Calculated properties

| crystal | symmetry | case | functional | remark | thermal resistivity increment ΔW (300 K) [m K/kW] |
|---|---|---|---|---|---|
| beta-Si3N4 | P63/m | interstitial Zn, neutral, 1e20 defects/cm³, averaged over directions | r2SCAN + T-matrix and Boltzmann transport | this method missed its lab check; this method makes the pure crystal's conductivity far too high; rough, as an atom is too loosely held to be harmonic | 3.7 |